Calculated properties

formula & space group & theory & remark & largest atomic moment [μB] & magnetisation [T] & lead of parallel spins over the best other order [meV per magnetic atom] \\
\hline
Sc$_{7}$W$_{12}$MoO$_{48}$ & P1, No. 1 & r²SCAN & the magnetic order is undecided & 1.52 & 0.03 & 0.0 \\